CaPd2In2 [P4/nmm]; DFT (r2SCAN); partial DOS of Ca 3d states at E$_{F}$ per eV and Ca atom 0.37; partial DOS of Pd 4d states at E$_{F}$ per eV and Pd atom 0.21; partial DOS of In 5s states at E$_{F}$ per eV and In atom 0.083; partial DOS of In 5p states at E$_{F}$ per eV and In atom 0.55
Sr$_{4}$Pd$_{3}$Ga [Pmm2, no. 25]; DFT (r2SCAN); bandwidth of hyperbolic dispersion 0.00 eV; mean interband ε″ (800–2500 nm) 25
RaGa2I8 [C2/m]; r²SCAN+rVV10; V$_{zz}$ at the Ra nucleus -18.5 ×10²¹ V/m²; η$_{Q}$(Ra) 0.08; V$_{zz}$ at the Ga nucleus 1.70 ×10²¹ V/m²; η$_{Q}$(Ga) 0.82; magnitude of C$_{Q}$(Ga) 7.02 MHz; Ga NQR frequency ν$_{NQR}$ (highest line) 3.89 MHz
C$_{10}$H$_{8}$Br$_{2}$N$_{2}$Pd [C2/c, no. 15]; r²SCAN+rVV10 shifted to the HSE06 gap; n(0) 2.01; high-frequency relative permittivity 4.06; refractive index at 589 nm 2.12; long-wavelength Δn 0.558; Δn(589 nm) 0.665; constringence 11